Computed values

Q: What does r2SCAN give for an O atom (bonded to 1 In and 4 Zn; 3.37 Å from the defect) at an O vacancy (charge +2; the missing O was bonded to 4 Zn; nearest metals Zn at 1.9 Å, Zn at 2.1 Å, Zn at 2.4 Å, Zn at 2.9 Å and Zn at 2.9 Å) in amorphous In-Zn-O with In:Zn = 1:3 (remark: such values missed their lab check; a learned potential made the glass)?
A: The quadrupole coupling C_Q of ¹⁷O is 1.27 MHz and the field-gradient asymmetry η is 0.33.

Task: estimate the rev-vdW-DF2 with HSE06 band edges result for the K_i defect in α-MoTe2 (Δμi = 0 for all elements, relative to the elemental phases) (remark: a lower state may be missing; not converged with the cell's size; not checked against measurements).
Answer: formation energy with Fermi level in mid gap 0.95 eV and most stable charge with Fermi level in mid gap 1 e

Q: What does LAK ΔSCF on r2SCAN geometries give for a Ga atom (neighbours O at 1.88, 1.88, 1.89 and 1.95 Å; nearest metal Zn at 3.02 Å; 2.27 Å from the defect) at an O vacancy (charge +2; the missing O was bonded to 1 Ga and 2 Zn; nearest metals Ga at 2.3 Å, Zn at 2.4 Å, Zn at 2.9 Å, Ga at 2.9 Å and Ga at 3.1 Å) in amorphous Ga-Zn oxide (Ga:Zn = 1:1) (remark: not checked against measurements; a learned potential made the glass; without the cell's charged background, about 0.2 eV higher per unit of positive charge)?
A: The core-level Ga 2p binding-energy shift (relative to its element's mean in the defect-free film) is 1.14 eV.

Task: estimate the r2SCAN result for an O atom (bonded to 3 In; 3.77 Å from the defect) at an O vacancy (charge 0; the missing O was bonded to 3 In and 1 Ga; nearest metals In at 1.7 Å, In at 2.0 Å, Ga at 2.4 Å, In at 2.7 Å and In at 3.6 Å) in amorphous In-Ga-O with In:Ga = 3:1 (remark: such values missed their lab check; a learned potential made the glass).
Answer: quadrupole coupling C_Q of ¹⁷O 4.66 MHz and field-gradient asymmetry η 0.61

Q: What does r2SCAN on HSE06 geometries give for Y on Al's site next to Y on Al's site in wurtzite AlN [P63mc] (charge -1, spin 1/2, about Cs symmetry, nucleus: Al with 4 N at 1.87 to 1.90 Å, 5.33 Å from the atom with the most spin) (remark: the isotropic part lacks core polarization)?
A: The isotropic ²⁷Al hyperfine coupling a is 33.5 MHz and the axial ²⁷Al hyperfine coupling b (A∥ = a + 2b) is 1.36 MHz.

Q: What does HSE06 give for the N_O–Ge_Si complex in α-quartz SiO2 [P3221] (ground-state structure at each charge state q) (remark: not checked against measurements)?
A: The lowest principal value of the elastic dipole (positive if it expands the crystal) (charge -1, Fermi level at the valence band top) is -0.7 eV, the middle principal value of the elastic dipole (positive if it expands the crystal) (charge -1, Fermi level at the valence band top) is 0.2 eV and the highest principal value of the elastic dipole (positive if it expands the crystal) (charge -1, Fermi level at the valence band top) is 4.5 eV.

Task: estimate the transition-state theory with Eckart tunneling on PBE0-D3(BJ)//ωB97X-D3(BJ) result for the gas-phase protolysis SiBr(NH2)3 + NH3 → Si(NH2)4 + HBr (remark: the same calculation in ωB97M-V missed its lab check on rates).
Answer: log10 of the rate constant in cm³ molecule⁻¹ s⁻¹ (100 °C, high-pressure limit) -21.0, log10 of the rate constant in cm³ molecule⁻¹ s⁻¹ (200 °C, high-pressure limit) -19.5, log10 of the rate constant in cm³ molecule⁻¹ s⁻¹ (300 °C, high-pressure limit) -18.5 and log10 of the rate constant in cm³ molecule⁻¹ s⁻¹ (400 °C, high-pressure limit) -17.8

Q: What does TASK on r2SCAN+rVV10 geometries give for a short-circuited TiN(111)/Hf0.5Zr0.5O2(001)/TiN(111) capacitor with a polar Pca2_1 film and Ti-terminated electrodes (8 cation planes thick, ordered alloy, rock-salt TiN strained to fit the film, single domain, polarization counted from cubic fluorite, with Si in place of all the outermost cations at its top interface, at the bottom electrode) (remark: the same calculation in r2SCAN+rVV10 missed its lab check; an interface reacted; includes any change in the interface's bonding)?
A: The change in the electron barrier on polarization switching (pointing away from the electrode minus toward it) is 0.58 eV.